Simulation summary

Mg2Ga2Se2S3 (space group P-3m1, #164) / the study of doping limits (r2SCAN+rVV10, against HSE06's band edges) / E_CBM − E_pin for n-type doping 0.218 eV / E_pin(p-type) − E_VBM 0.63 eV
MgSO4·H2O (space group C2/c) / r2SCAN+rVV10 / computed band gap 6.46 eV